First-principles data

| crystal | system | theory | remark | result |
|---|---|---|---|---|
| intermediate complex in the ligand exchange Hf(CH₃O)₄ + BH₃ → HfH(CH₃O)₃ + BH₂OCH₃ in the gas phase | singlet, both breaking and forming bonds present | ωB97X-D3(BJ) | - | S_rel (298 K, 1 bar, separated reactants as zero) -154.4 J/(mol K); hafnium–boron interatomic distance for the additional bond joining the reactants 2.42 Å; bond order (Mayer) of the additional Hf···B bonding interaction between the reactants 0.30; hafnium–hydrogen interatomic distance for the additional bond joining the reactants 2.30 Å; bond order (Mayer) of the additional Hf···H bonding interaction between the reactants 0.17; overall charge on the first reactant's atoms by Hirshfeld (stockholder) partitioning 0.17 e |
| Cl substitutional at the Se site of freestanding single-layer 1T-ZrSe₂ | - | dielectric-dependent range-separated hybrid r2SCAN | - | stable charge state at midgap Fermi level 1 e; q_max (stable charge states) 1 e; most negative stable charge state 0.00 e |
| cyclo[CH2CH2CH2CH2CH2CH2] adsorbed on Cu(111) | - | optB88-vdW//rev-vdW-DF2 | the same calculation in rev-vdW-DF2 missed its lab check on binding energies | harmonic Gibbs free energy of adsorption at 10 Pa and 200 °C 0.45 eV; harmonic Gibbs free energy of adsorption at 10 Pa and 300 °C 0.67 eV; harmonic Gibbs free energy of adsorption at 10 Pa and 400 °C 0.88 eV |
| Si0.5Ge0.5(100)-(2×1), with one H on each dimer atom, after adsorbing 3.3 HCl per nm² | 1.23 nm² cell | r2SCAN+rVV10 | a rebuilt layer, which a real surface needn't reach; one random arrangement of the alloy | q_Si from Bader analysis before modification, averaged over surface Si that will bond to 1 added H 0.47 e; average Bader charge on surface Si atoms with 1 added H, after surface modification 1.16 e; mean back-bond length before the modification step for surface silicon that takes up 1 added H (only bonds to germanium and silicon that remain intact) 2.381 Å; bond distance averaged over the intact back bonds from surface Si carrying 1 added H to its Ge and Si neighbors, after modification 2.369 Å |